DFT results

Task: estimate the HSE result for the (110) face of Sc-Ir-Co compound Sc2IrCo in Fm-3m (11.1 Å slab).
Answer: density of states N(E) averaged over approximately E_F ± 0.2 eV 0.365 states/eV per atom, spin polarization around the Fermi energy 7.22 % and largest on-site spin moment 1.732 μ_B

Q: What does HISS+SOC give for NbWMo in C2/m?
A: The density of states N(E) averaged over approximately E_F ± 0.2 eV is 0.362 states/eV per atom.